| Formula | System | Theory | Remark | Result |
|---|---|---|---|---|
| reaction Al(N(CH3)2)2(iPr-amd)* → Al(N(CH3)2)(iPr-amd)* + N(CH3)2* on Al/Ni-terminated NiAl(110) | iPr-amd: N,N'-diisopropylacetamidinate | harmonic transition-state theory on r2SCAN+rVV10//rev-vdW-DF2 | the same calculation in rev-vdW-DF2 missed its lab check on barriers | log10 of the forward rate constant in s⁻¹ (200 °C) 8.9; log10 of the forward rate constant in s⁻¹ (300 °C) 9.5; log10 of the forward rate constant in s⁻¹ (400 °C) 9.9; log10 of the backward rate constant in s⁻¹ (300 °C, per site at unit coverages) 5.6; log10 of the reaction probability per collision from the gas (300 °C) 0.0 |
| dissociation of adsorbed CH₃CH(CH₃)OH into adsorbed CH₃CH(CH₂)OH and H on PF₃-precovered Rh(111) (3.0 PF₃ per nm²) | 1.01 nm² of surface per periodic cell | harmonic transition-state theory on optB88-vdW//rev-vdW-DF2 | the same calculation in rev-vdW-DF2 missed its lab check on clean surfaces' barriers; may be too fast, as any rise to the separated fragments isn't counted | log10 of the forward rate constant in s⁻¹ (200 °C) 3.6; log10 of the forward rate constant in s⁻¹ (300 °C) 5.0; log10 of the forward rate constant in s⁻¹ (400 °C) 6.0 |
| decomposition of surface-bound HCOO to surface-bound CO₂ and hydrogen adatom on Mo(111) | - | harmonic transition-state theory on optB88-vdW//rev-vdW-DF2 | the same calculation in rev-vdW-DF2 missed its lab check on barriers; the path may rise further; only an estimate, as no saddle converged | log10 of the forward rate constant in s⁻¹ (200 °C) 8.4; log10 of the forward rate constant in s⁻¹ (300 °C) 9.1; log10 of the forward rate constant in s⁻¹ (400 °C) 9.5; log10 of the backward rate constant in s⁻¹ (300 °C, per site at unit coverages) 5.3 |
| the reaction CH2CHCCH2* → CH2CCHCH* + H* on Ru(10-15) | - | harmonic transition-state theory on r2SCAN+rVV10//rev-vdW-DF2 | the same calculation in rev-vdW-DF2 missed its lab check on barriers | log10 of the forward rate constant in s⁻¹ (200 °C) 11.3; log10 of the forward rate constant in s⁻¹ (300 °C) 11.6; log10 of the forward rate constant in s⁻¹ (400 °C) 11.9; log10 of the backward rate constant in s⁻¹ (300 °C, per site at unit coverages) 7.0 |
| reaction Ir(MeCp)(chd)* → Ir(cyclo[CH2CHCHCHCHCH])(MeCp)* + H* on Ir(111) precovered with 5.6 NH per nm² | 1.61 nm² cell, chd: 1,3-cyclohexadiene | harmonic transition-state theory on RPBE//rev-vdW-DF2 | the layer has a lower arrangement that the search missed; the search may have missed a lower arrangement of the layer; may be too fast, as any rise to the separated fragments isn't counted; the reactant is unbound in this method, so this means little | log10 of the forward rate constant in s⁻¹ (200 °C) -3.3; log10 of the forward rate constant in s⁻¹ (300 °C) -0.6; log10 of the forward rate constant in s⁻¹ (400 °C) 1.4 |
| MoO₂I₂(a) → MoOI₂(a) + O(a) on the Si-terminated (110) face of Mo₃Si | - | harmonic transition-state theory on rev-vdW-DF2 | this method missed its lab check on barriers; it probably has a faster way to split | log10 of the forward rate constant in s⁻¹ (200 °C) 5.6; log10 of the forward rate constant in s⁻¹ (300 °C) 7.0; log10 of the forward rate constant in s⁻¹ (400 °C) 7.9; log10 of the backward rate constant in s⁻¹ (300 °C, per site at unit coverages) 6.9; log10 of the reaction probability per collision from the gas (300 °C) 0.0 |
| Ir(C₂H₄)* dissociation into Ir* and C₂H₄* on Si-terminated IrSi(011) (b < a < c setting) | - | harmonic transition-state theory on RPBE//rev-vdW-DF2 | - | log10 of the forward rate constant in s⁻¹ (200 °C) -0.9; log10 of the forward rate constant in s⁻¹ (300 °C) 1.5; log10 of the forward rate constant in s⁻¹ (400 °C) 3.3; log10 of the backward rate constant in s⁻¹ (300 °C, per site at unit coverages) 9.2 |
| the reaction SiCH3* → CH3* + Si* on Si-terminated MnP-type RhSi(011) (axes b < a < c) | - | harmonic transition-state theory on optB88-vdW//rev-vdW-DF2 | the same calculation in rev-vdW-DF2 missed its lab check on barriers | log10 of the forward rate constant in s⁻¹ (200 °C) 1.4; log10 of the forward rate constant in s⁻¹ (300 °C) 3.3; log10 of the forward rate constant in s⁻¹ (400 °C) 4.7; log10 of the backward rate constant in s⁻¹ (300 °C, per site at unit coverages) 1.1 |
| loss of one H atom from adsorbed SiHF₂ to the surface, forming SiF₂* and H*, on Si-terminated WSi₂(112) in the tetragonal phase | - | harmonic transition-state theory on RPBE//rev-vdW-DF2 | - | log10 of the forward rate constant in s⁻¹ (200 °C) 5.0; log10 of the forward rate constant in s⁻¹ (300 °C) 6.2; log10 of the forward rate constant in s⁻¹ (400 °C) 7.1; log10 of the backward rate constant in s⁻¹ (300 °C, per site at unit coverages) 6.0 |
| decomposition of surface-bound CH₂NH to surface-bound CHNH and hydrogen adatom on W(110) | - | harmonic transition-state theory on optB88-vdW//rev-vdW-DF2 | the same calculation in rev-vdW-DF2 missed its lab check on barriers | log10 of the forward rate constant in s⁻¹ (200 °C) 10.6; log10 of the forward rate constant in s⁻¹ (300 °C) 11.1; log10 of the forward rate constant in s⁻¹ (400 °C) 11.5; log10 of the backward rate constant in s⁻¹ (300 °C, per site at unit coverages) 4.8; log10 of the reaction probability per collision from the gas (300 °C) 0.0 |
| reaction cyclo[CH(SiI₂)CHCHCHCH]* → cyclo[CH(SiI)CHCHCHCH]* + I* on Si-terminated CoSi₂(111) | - | harmonic transition-state theory on optB88-vdW//rev-vdW-DF2 | the same calculation in rev-vdW-DF2 missed its lab check on barriers; the saddle has no imaginary mode on a rigid slab | log10 of the forward rate constant in s⁻¹ (200 °C) 12.3; log10 of the forward rate constant in s⁻¹ (300 °C) 12.4; log10 of the forward rate constant in s⁻¹ (400 °C) 12.5; log10 of the backward rate constant in s⁻¹ (300 °C, per site at unit coverages) 8.9 |
| CH₃CCH* → CH₃CC* + H* on the Si-terminated (101̄1) surface of hexagonal MoSi₂ | - | harmonic transition-state theory on RPBE//rev-vdW-DF2 | a much lower path may exist | log10 of the forward rate constant in s⁻¹ (200 °C) -2.5; log10 of the forward rate constant in s⁻¹ (300 °C) 0.3; log10 of the forward rate constant in s⁻¹ (400 °C) 2.2; log10 of the backward rate constant in s⁻¹ (300 °C, per site at unit coverages) 3.1; log10 of the reaction probability per collision from the gas (300 °C) -3.5 |